{"compound": "the aqueous cleavage of the Si-O bond of SiF3-OSiH3 (a cluster model of SiO2) by water (helped by NH3)", "system": "3 further explicit waters, etchant at 1 mol/L, associative path", "method": "ωB97M-V/SMD//B3LYP-D4", "remark": "this method missed its lab check; no saddle was found, so a constrained structure stands in for it", "electronic energy change from the separated reactants to the first transition state (forming the Si-O bond) [kJ mol⁻¹]": -28.9}
{"compound": "the aqueous cleavage of the Si-O bond of SiF2-O in the ring SiF2O(SiH2O) (a cluster model of strained SiO2) by HF2⁻", "system": "3 further explicit waters, etchant at 1 mol/L, associative path", "method": "ωB97M-V/SMD//B3LYP-D4", "remark": "this method missed its lab check; no saddle was found, so a constrained structure stands in for it", "electronic energy change from the separated reactants to the first transition state (forming the Si-O bond) [kJ mol⁻¹]": -25.2}
{"compound": "the aqueous cleavage of the Ga-O bond of Ga(OH)2(H2O)-OIn(OH)2(H2O) (a cluster model of an oxide of In, Ga, Zn or Sn, such as IGZO or ITO) by HCl", "system": "3 further explicit waters, etchant at 1 mol/L, its parts already together, a path on which the metal first binds the new group", "method": "ωB97M-V/SMD//B3LYP-D4", "remark": "this method missed its lab check; the vibrations don't confirm a saddle; includes the metal's uptake of water; the metal may hold too few waters; forms with a further bridge, which can be much lower, were left out", "electronic energy change from the separated reactants to the first transition state (forming the Ga-Cl bond) [kJ mol⁻¹]": -138.8}
{"compound": "wet-etch step in which HF in water breaks the Ge-O bond of the GeO2 cluster model GeF3-OGe(OH)3", "system": "extra explicit waters: 3, etchant: 1 M, mechanism: associative", "method": "ωB97M-V/SMD//B3LYP-D4", "remark": "this method missed its lab check; no saddle was found, so a constrained structure stands in for it", "electronic energy of TS1 (Ge–F bond formation and H transfer) relative to the separated reactants [kJ mol⁻¹]": -42.4}
{"compound": "breaking of the Ge-Si bond in a cluster model of SiGe, GeH(GeH3)(SiH3)-SiH3, on reaction with OH⁻ in the aqueous phase", "system": "extra explicit H2O: 3, etchant: 1 mol/L, pathway: direct, no adduct", "method": "ωB97M-V/SMD//B3LYP-D4", "remark": "this method missed its lab check; no saddle was found, so a constrained structure stands in for it", "electronic energy of the first transition state relative to the separated reactants (Ge-O forms, Ge-Si breaks and H transfer) [kJ/mol]": 64.9}
{"compound": "the aqueous cleavage of the Ge-Si bond of Ge(SiH3)F2-SiH3 (a cluster model of SiGe) by OH⁻", "system": "3 further explicit waters, etchant at 1 mol/L, associative path", "method": "ωB97M-V/SMD//B3LYP-D4", "remark": "this method missed its lab check; no saddle was found, so a constrained structure stands in for it", "electronic energy change from the separated reactants to the first transition state (forming the Ge-O bond) [kJ mol⁻¹]": -34.8}
{"compound": "Ga–Sb oxidation by H2O2(aq) in GaSb modeled as the GaCl2(H2O)-SbH2 cluster", "system": "extra explicit H2O: 3, etchant: 1 mol/L, reaction type: multistep oxidation", "method": "ωB97M-V/SMD//B3LYP-D4", "remark": "this method missed its lab check; probably too high, as this functional overestimates saddles with a long O-O bond; includes the metal's uptake of water; the metal may hold too few waters", "electronic energy of the first transition state relative to the separated reactants (Sb-O forms, O-O breaks and 4 H transfers) [kJ/mol]": 61.2}
{"compound": "ethylenediamine-mediated hydrolysis of the Si–O linkage in the SiO2 model compound SiF3-OSiH3 under aqueous conditions", "system": "extra explicit waters: 3, etchant: 1 M, mechanism: associative", "method": "ωB97M-V/SMD//B3LYP-D4", "remark": "this method missed its lab check; no saddle was found, so a constrained structure stands in for it", "electronic energy of TS1 (Si–O bond formation and H transfer) relative to the separated reactants [kJ mol⁻¹]": -24.4}
{"compound": "HF2⁻-induced rupture of the Si–Cl bond of SiH3-Cl in aqueous media", "system": "extra explicit waters: 3, etchant: 1 M, mechanism: associative", "method": "ωB97M-V/SMD//B3LYP-D4", "remark": "this method missed its lab check; no saddle was found, so a constrained structure stands in for it", "electronic energy change from the separated reactants to the first transition state (forming the Si-F bond) [kJ mol⁻¹]": -17.5, "electronic energy of TS2 (Si-Cl bond cleavage) relative to the separated reactants [kJ mol⁻¹]": -51.0}
{"compound": "aqueous Si–Br bond cleavage in SiH3-Br by H2O with the assistance of HF", "system": "extra explicit waters: 3, etchant: 1 M, mechanism: associative", "method": "ωB97M-V/SMD//B3LYP-D4", "remark": "this method missed its lab check; no saddle was found, so a constrained structure stands in for it", "electronic energy change from the separated reactants to the first transition state (forming the Si-O bond) [kJ mol⁻¹]": -15.0}
{"compound": "Si-Cl bond breaking on halogen-etched silicon with H2O as the attacking species (SiH2(SiH3)-Cl cluster, aq.)", "system": "model with 3 extra explicit waters, reacting associatively in pure water", "method": "ωB97M-V/SMD//B3LYP-D4", "remark": "this method missed its lab check; no saddle was found, so a constrained structure stands in for it", "electronic energy change from the separated reactants to the first transition state (forming the Si-O bond) [kJ mol⁻¹]": -14.9}
{"compound": "aqueous H2O2 etch step on an oxidized Zr nitride surface (cluster Zr(OH)3-NHZr(OH)3, Zr-N bond broken, O-O bond kept)", "system": "3 added explicit waters, c(etchant) = 1 mol/L, via initial addition of the new group to the metal", "method": "ωB97M-V/SMD//B3LYP-D4", "remark": "this method missed its lab check; no saddle was found, so a constrained structure stands in for it; includes the metal's uptake of water; the metal may hold too few waters; forms with a further bridge, which can be much lower, were left out", "electronic energy change from the separated reactants to the first transition state (forming the Zr-O bond) [kJ mol⁻¹]": -164.3, "ΔE_elec of TS4 (Zr–N cleavage) vs. separated reactants [kJ mol⁻¹]": -168.6}
{"compound": "cleavage of the Ge–Ge bond in the Ge cluster model GeH(GeH3)F-GeH3 by aqueous OH⁻", "system": "extra explicit waters: 3, etchant: 1 M, mechanism: associative", "method": "ωB97M-V/SMD//B3LYP-D4", "remark": "this method missed its lab check; no saddle was found, so a constrained structure stands in for it", "electronic energy change from the separated reactants to the first transition state (forming the Ge-O bond) [kJ mol⁻¹]": -25.8, "ΔEel(TS2, Ge–Ge cleavage) vs. separated reactants [kJ mol⁻¹]": -9.8}
{"compound": "Ge-Ge scission by H2O(l) (Ge model cluster: Ge(GeH3)2(OH)-GeH3)", "system": "in neat water with 3 additional explicit waters, direct route without adduct formation", "method": "ωB97M-V/SMD//B3LYP-D4", "remark": "this method missed its lab check; no saddle was found, so a constrained structure stands in for it", "electronic energy of the first transition state relative to the separated reactants (Ge-O forms and Ge-Ge breaks) [kJ/mol]": 97.8}
{"compound": "the aqueous cleavage of the Si-N bond of Si(NHSiH3)2F-NHSiH3 (a cluster model of silicon nitride) by water (helped by H2SO4)", "system": "3 further explicit waters, etchant at 1 mol/L, its parts already together, associative path", "method": "ωB97M-V/SMD//B3LYP-D4", "remark": "this method missed its lab check; no saddle was found, so a constrained structure stands in for it", "electronic energy change from the separated reactants to the first transition state (forming the Si-O bond) [kJ mol⁻¹]": -16.9}
{"compound": "the aqueous cleavage of the Si-H bond of Si(OSiH3)(SiH3)2-H (a cluster model of silicon's native oxide) by HF2⁻", "system": "3 further explicit waters, etchant at 1 mol/L, associative path", "method": "ωB97M-V/SMD//B3LYP-D4", "remark": "this method missed its lab check; no saddle was found, so a constrained structure stands in for it", "electronic energy change from the separated reactants to the first transition state (forming the Si-F bond) [kJ mol⁻¹]": 24.5}
{"compound": "aqueous cleavage of the Si-Si bond of SiH2(OH)-SiH2BH3⁻ (a cluster model of boron-doped silicon) by HF2⁻", "system": "extra explicit waters: 3, etchant: 1 M, mechanism: associative", "method": "ωB97M-V/SMD//B3LYP-D4", "remark": "this method missed its lab check; no saddle was found, so a constrained structure stands in for it; continuum solvation is poor at so high a charge", "electronic energy change from the separated reactants to the first transition state (forming the Si-F bond) [kJ mol⁻¹]": 7.7}
{"compound": "the aqueous cleavage of the Si-O bond of Si(OH)2-O in the ring Si(OH)2O(Si(OH)2O) (a cluster model of strained SiO2) by H3PO4", "system": "3 further explicit waters, etchant at 1 mol/L, associative path", "method": "ωB97M-V/SMD//B3LYP-D4", "remark": "this method missed its lab check; a structure keeps a stray imaginary mode", "electronic energy change from the separated reactants to the first transition state (forming the Si-O bond) [kJ mol⁻¹]": -43.1}
{"compound": "splitting of the silicon–bromine bond of SiH2(SiH3)–Br (a cluster mimicking silicon etched with a halogen) by solvent water with assistance from HF", "system": "extra explicit waters: 3, etchant: 1 M, mechanism: associative", "method": "ωB97M-V/SMD//B3LYP-D4", "remark": "this method missed its lab check; no saddle was found, so a constrained structure stands in for it", "electronic energy change from the separated reactants to the first transition state (forming the Si-O bond) [kJ mol⁻¹]": -19.8}
{"compound": "the aqueous cleavage of the Ge-Si bond of Ge(GeH3)(SiH3)(OH)-SiH3 (a cluster model of SiGe) by HF2⁻", "system": "3 further explicit waters, etchant at 1 mol/L, direct path with no adduct", "method": "ωB97M-V/SMD//B3LYP-D4", "remark": "this method missed its lab check; no saddle was found, so a constrained structure stands in for it", "electronic energy of the first transition state relative to the separated reactants (Ge-F forms and Ge-Si breaks) [kJ/mol]": 78.6}
{"compound": "oxidation of the Ge–H bond in the SiGe cluster model Ge(SiH3)2F–H by HO2⁻ in water", "system": "extra explicit H2O: 3, etchant: 1 mol/L, reaction type: multistep oxidation", "method": "ωB97M-V/SMD//B3LYP-D4", "remark": "this method missed its lab check; no saddle was found, so a constrained structure stands in for it", "electronic energy change from the separated reactants to the first transition state (forming the Ge-O bond) [kJ mol⁻¹]": -30.9}
{"compound": "the aqueous cleavage of the Ge-H bond of Ge(GeH3)2(OH)-H (a cluster model of germanium) by F⁻", "system": "3 further explicit waters, etchant at 1 mol/L, direct path with no adduct", "method": "ωB97M-V/SMD//B3LYP-D4", "remark": "this method missed its lab check; no saddle was found, so a constrained structure stands in for it", "electronic energy of the first transition state relative to the separated reactants (Ge-F forms and Ge-H breaks) [kJ/mol]": 83.7}
{"compound": "cleavage of the Ge–Ge bond in the Ge cluster model GeH(GeH3)F-GeH3 by aqueous HF2⁻", "system": "extra explicit waters: 3, etchant: 1 M, mechanism: associative", "method": "ωB97M-V/SMD//B3LYP-D4", "remark": "this method missed its lab check; no saddle was found, so a constrained structure stands in for it", "electronic energy change from the separated reactants to the first transition state (forming the Ge-F bond) [kJ mol⁻¹]": -12.4, "ΔEel(TS2, Ge–Ge cleavage) vs. separated reactants [kJ mol⁻¹]": 77.7}
{"compound": "the aqueous oxidation of the In-P bond of In(OH)2(H2O)-PH2 (a cluster model of InP) by H2O2", "system": "3 further explicit waters, etchant at 1 mol/L, multistep oxidation", "method": "ωB97M-V/SMD//B3LYP-D4", "remark": "this method missed its lab check; probably too high, as this functional overestimates saddles with a long O-O bond; includes the metal's uptake of water; the metal may hold too few waters", "electronic energy of the first transition state relative to the separated reactants (P-O forms, O-O breaks and 2 H transfers) [kJ/mol]": 60.3}